When an O atom (bonded to 1 In, 2 Ga and 1 Zn at 1.89 to 2.24 Å) in amorphous InGaZnO_x (In/Ga/Zn molar ratio 3/2/1) (defect-free, quenched sample 2) is calculated with r²SCAN (remark: such values missed their lab check; a learned potential made the glass), the C_Q (e²qQ/h) of ¹⁷O is -1.84 MHz and the EFG asymmetry parameter η is 0.82.
We ran LAK on r2SCAN geometries on an O atom (bonded to 3 In and 1 Ga; 3.25 Å from the defect) at an O vacancy holding one H (charge +1; as H on metal; the missing O was bonded to 4 In; nearest metals In at 2.1 Å, In at 2.2 Å, In at 2.3 Å, In at 3.0 Å and Ga at 3.3 Å) in amorphous In-Ga mixed oxide with a molar In-to-Ga ratio of 3:1 (remark: such values missed their lab check; a learned potential made the glass) and found that its C_Q (e²qQ/h) of ¹⁷O is 1.79 MHz.
We ran HSE06 on r2SCAN geometries on an O atom (of a hydroxyl; neighbours Zn at 1.95 Å (which has 4 O), Zn at 2.13 Å (4 O), In at 2.22 Å (6 O); H at 0.996 Å; 1.0 Å from the defect) at interstitial H (charge -1; as a hydroxyl; nearest metals Zn at 2.3 Å, Zn at 2.4 Å, In at 2.5 Å, Ga at 2.6 Å and Ga at 2.8 Å) in amorphous In-Ga-Zn oxide (In:Ga:Zn = 1:1:2) (remark: such values missed their lab check; a learned potential made the glass; it may ionize in a larger cell; metals trap two of the electrons, and in HSE06 such forms are almost never as stable as charge +1) and found that its C_Q (e²qQ/h) of ¹⁷O is -4.44 MHz and its EFG asymmetry parameter η is 0.60.
We ran LAK on r2SCAN geometries on an O atom (bonded to 2 In and 1 Ga; 3.44 Å from the defect) at interstitial H (charge -1; as H on metal; nearest metals Ga at 1.6 Å, In at 2.1 Å, In at 2.7 Å, Zn at 3.3 Å and In at 3.4 Å) in InGaZnO₄ in the amorphous state (remark: such values missed their lab check; a learned potential made the glass; usually not the lowest form at this charge) and found that its C_Q (e²qQ/h) of ¹⁷O is 4.69 MHz.
We ran HSE06 on r2SCAN geometries on an O atom (bonded to 1 In and 3 Zn; 3.68 Å from the defect) at an O vacancy holding one H (charge -1; as H on metal; the missing O was bonded to 1 In, 1 Ga and 2 Zn; nearest metals Ga at 1.9 Å, Zn at 2.0 Å, Zn at 2.3 Å, In at 2.9 Å and Zn at 3.5 Å) in amorphous In-Ga-Zn oxide (In:Ga:Zn = 1:3:6) (remark: such values missed their lab check; a learned potential made the glass; it may ionize in a larger cell; metals trap two of the electrons, and in HSE06 such forms are almost never as stable as charge +1) and found that its C_Q (e²qQ/h) of ¹⁷O is -2.60 MHz.
When an O atom (bonded to 4 In at 2.13 to 2.22 Å) in In₂O₃ in the amorphous state (defect-free, quenched sample 2) is calculated with r²SCAN (remark: such values missed their lab check; a learned potential made the glass), the C_Q (e²qQ/h) of ¹⁷O is 1.21 MHz and the EFG asymmetry parameter η is 0.87.
When an O atom (bonded to 2 In and 2 Zn at 2.02 to 2.30 Å) in amorphous InGaZnO_x (In/Ga/Zn molar ratio 1/1/4) (defect-free, quenched sample 2) is calculated with r2SCAN with semicore states (remark: such values missed their lab check; a learned potential made the glass; the sign means little, as η is near 1), the C_Q (e²qQ/h) of ¹⁷O is 3.18 MHz.
When an O atom (bonded to 3 Ga; 2.78 Å from the defect) at interstitial H (charge -1; as a hydroxyl; nearest metals Ga at 2.4 Å, Ga at 2.5 Å, Zn at 2.5 Å, Ga at 2.7 Å and Ga at 2.9 Å) in amorphous Ga-Zn oxide (Ga:Zn = 1:1) is calculated with r²SCAN (remark: such values missed their lab check; a learned potential made the glass; metals trap two of the electrons, and in HSE06 such forms are almost never as stable as charge +1; includes a lasting rearrangement of the glass), the C_Q (e²qQ/h) of ¹⁷O is 5.29 MHz and the EFG asymmetry parameter η is 0.30.
When an O atom (bonded to 3 In and 1 Zn; 3.52 Å from the defect) at interstitial H (charge -1; as H on metal; nearest metals In at 1.8 Å, Zn at 1.8 Å, In at 3.0 Å, Zn at 3.1 Å and Zn at 3.2 Å) in amorphous InGaZnO_x (In/Ga/Zn molar ratio 2/1/2) is calculated with r²SCAN (remark: such values missed their lab check; a learned potential made the glass; usually not the lowest form at this charge), the C_Q (e²qQ/h) of ¹⁷O is 3.80 MHz and the EFG asymmetry parameter η is 0.58.
When an O atom (bonded to 2 In, 1 Ga and 1 Zn; 3.10 Å from the defect) at an O vacancy holding one H (charge +1; as H on metal; the missing O was bonded to 2 In, 1 Ga and 1 Zn; nearest metals In at 2.1 Å, In at 2.3 Å, Ga at 2.3 Å, Zn at 3.0 Å and Zn at 3.4 Å) in amorphous In-Ga-Zn oxide (In:Ga:Zn = 2:1:3) is calculated with HSE06 on r2SCAN geometries (remark: such values missed their lab check; a learned potential made the glass), the C_Q (e²qQ/h) of ¹⁷O is -1.76 MHz.
When an O atom (bonded to 2 In and 2 Zn; to 2 In and 1 Zn without the defect; 2.79 Å from the defect) at interstitial H (charge -1; as H on metal; nearest metals Zn at 1.7 Å, In at 1.9 Å, Zn at 2.3 Å, In at 2.7 Å and In at 3.3 Å) in amorphous In-Ga-Zn oxide (In:Ga:Zn = 3:1:1) is calculated with LAK on r2SCAN geometries (remark: such values missed their lab check; a learned potential made the glass; usually not the lowest form at this charge; includes a lasting rearrangement of the glass), the C_Q (e²qQ/h) of ¹⁷O is 2.61 MHz.
When an O atom (bonded to 3 Ga; 3.47 Å from the defect) at an O vacancy holding one H (charge +1; as H on metal; the missing O was bonded to 3 Ga; nearest metals Ga at 2.0 Å, Ga at 2.2 Å, Ga at 2.7 Å, Ga at 3.0 Å and Ga at 3.3 Å) in amorphous In-Ga mixed oxide with a molar In-to-Ga ratio of 1:5 is calculated with HSE06 on r2SCAN geometries (remark: such values missed their lab check; a learned potential made the glass; includes a lasting rearrangement of the glass), the C_Q (e²qQ/h) of ¹⁷O is 5.37 MHz.
We ran r²SCAN on an O atom (bonded to 3 Ga at 1.84 to 1.96 Å) (the lower in coupling of 2 such) in amorphous Ga-Zn mixed oxide with a molar Ga-to-Zn ratio of 5:1 (defect-free, quenched sample 2) (remark: such values missed their lab check; a learned potential made the glass) and found that its C_Q (e²qQ/h) of ¹⁷O is 4.67 MHz and its EFG asymmetry parameter η is 0.36.
When an O atom (bonded to 3 In and 1 Zn at 2.04 to 2.40 Å) in amorphous InGaZnO_x (In/Ga/Zn molar ratio 2/1/1) (defect-free, quenched sample 7) is calculated with r²SCAN (remark: such values missed their lab check; a learned potential made the glass), the C_Q (e²qQ/h) of ¹⁷O is 2.62 MHz and the EFG asymmetry parameter η is 0.49.
When an O atom (bonded to 2 In and 2 Zn at 1.90 to 2.22 Å) in amorphous In-Zn oxide (In:Zn = 1:3) (defect-free, quenched sample 1) is calculated with HSE06 on r2SCAN geometries (remark: such values missed their lab check; a learned potential made the glass), the C_Q (e²qQ/h) of ¹⁷O is 1.21 MHz.
We ran HSE06 on r2SCAN geometries on an O atom (bonded to 2 Ga and 1 Zn; 3.28 Å from the defect) (the lower in coupling of 2 such) at interstitial H (charge -1; as a hydroxyl; nearest metals Ga at 2.4 Å, Zn at 2.5 Å, Zn at 2.5 Å, Ga at 2.8 Å and In at 3.0 Å) in amorphous InGaZnO_x (In/Ga/Zn molar ratio 1/4/1) (remark: such values missed their lab check; a learned potential made the glass; it may ionize in a larger cell; metals trap two of the electrons, and in HSE06 such forms are almost never as stable as charge +1; the sign means little, as η is near 1) and found that its C_Q (e²qQ/h) of ¹⁷O is -4.56 MHz.
When an O atom (bonded to 2 In, 1 Ga and 1 Zn; 3.51 Å from the defect) at an O vacancy holding one H (charge +1; as H on metal; the missing O was bonded to 1 In, 1 Ga and 2 Zn; nearest metals Zn at 1.9 Å, Zn at 2.0 Å, Ga at 2.9 Å, Ga at 3.0 Å and In at 3.7 Å) in amorphous InGaZnO_x (In/Ga/Zn molar ratio 4/2/3) is calculated with HSE06 on r2SCAN geometries (remark: such values missed their lab check; a learned potential made the glass; includes a lasting rearrangement of the glass), the C_Q (e²qQ/h) of ¹⁷O is 2.75 MHz.
We ran r²SCAN on an O atom (bonded to 2 Ga and 1 Zn; 3.08 Å from the defect) at an O vacancy holding one H (charge -1; as H on metal; the missing O was bonded to 3 Ga; nearest metals Ga at 1.4 Å, In at 2.1 Å, Zn at 2.4 Å, Ga at 3.3 Å and Ga at 3.4 Å) in amorphous InGaZnO_x (In/Ga/Zn molar ratio 1/3/2) (remark: such values missed their lab check; a learned potential made the glass; metals trap two of the electrons, and in HSE06 such forms are almost never as stable as charge +1) and found that its C_Q (e²qQ/h) of ¹⁷O is 6.17 MHz and its EFG asymmetry parameter η is 0.22.
We ran r²SCAN on an O atom (bonded to 2 In and 2 Zn at 1.87 to 2.40 Å) in amorphous In-Zn mixed oxide with a molar In-to-Zn ratio of 1:1 (defect-free, quenched sample 1) (remark: such values missed their lab check; a learned potential made the glass) and found that its C_Q (e²qQ/h) of ¹⁷O is -1.87 MHz and its EFG asymmetry parameter η is 0.84.
When an O atom (bonded to 3 In and 1 Ga; 2.72 Å from the defect) at an O vacancy holding two H (charge 0; as two H on metals; the missing O was bonded to 4 In; nearest metals In at 2.1 Å, In at 2.2 Å, In at 2.6 Å, In at 2.6 Å and In at 3.5 Å) in amorphous In-Ga oxide (In:Ga = 2:1) is calculated with r²SCAN (remark: such values missed their lab check; a learned potential made the glass), the C_Q (e²qQ/h) of ¹⁷O is -2.02 MHz and the EFG asymmetry parameter η is 0.79.
When an O atom (neighbours Ga at 1.87 Å (which has 4 O), In at 2.09 Å (5 O), In at 2.10 Å (4 O); 2.35 Å from the defect) at an O vacancy (charge 0; the missing O was bonded to 3 In; nearest metals In at 1.7 Å, In at 2.1 Å, In at 2.1 Å, In at 3.1 Å and In at 3.6 Å) in amorphous InGaZnO_x (In/Ga/Zn molar ratio 10/1/1) is calculated with r²SCAN (remark: such values missed their lab check; a learned potential made the glass), the C_Q (e²qQ/h) of ¹⁷O is 4.30 MHz and the EFG asymmetry parameter η is 0.06.
When an O atom (neighbours Ga at 1.79 Å (which has 4 O), Ga at 1.91 Å (5 O), Ga at 2.19 Å (4 O); 2.47 Å from the defect) at an O vacancy holding one H (charge -1; as H on metal; the missing O was bonded to 3 Ga; nearest metals Ga at 1.7 Å, Ga at 1.9 Å, Ga at 2.2 Å, Ga at 2.7 Å and Ga at 3.2 Å) in Ga₂O₃ in the amorphous state is calculated with r²SCAN (remark: such values missed their lab check; a learned potential made the glass; metals trap two of the electrons, and in HSE06 such forms are almost never as stable as charge +1), the C_Q (e²qQ/h) of ¹⁷O is 5.43 MHz and the EFG asymmetry parameter η is 0.65.
We ran r²SCAN on an O atom (bonded to 1 In, 1 Ga and 1 Zn; 3.64 Å from the defect) at an O vacancy holding one H (charge -1; as H on metal; the missing O was bonded to 1 In and 2 Ga; nearest metals In at 1.6 Å, Ga at 1.7 Å, Ga at 2.0 Å, Zn at 3.4 Å and In at 3.8 Å) in amorphous In-Ga-Zn oxide (In:Ga:Zn = 1:2:1) (remark: such values missed their lab check; a learned potential made the glass; metals trap two of the electrons, and in HSE06 such forms are almost never as stable as charge +1) and found that its C_Q (e²qQ/h) of ¹⁷O is -3.90 MHz and its EFG asymmetry parameter η is 0.75.
We ran HSE06 on r2SCAN geometries on an O atom (bonded to 3 In and 1 Ga; to 4 In and 1 Ga without the defect; 3.08 Å from the defect) at an O vacancy (charge 0; the missing O was bonded to 4 In; nearest metals In at 1.7 Å, In at 2.1 Å, In at 2.5 Å, In at 2.6 Å and Ga at 3.8 Å) in amorphous In-Ga mixed oxide with a molar In-to-Ga ratio of 1:1 (remark: such values missed their lab check; a learned potential made the glass; includes a lasting rearrangement of the glass; the sign means little, as η is near 1) and found that its C_Q (e²qQ/h) of ¹⁷O is 1.68 MHz.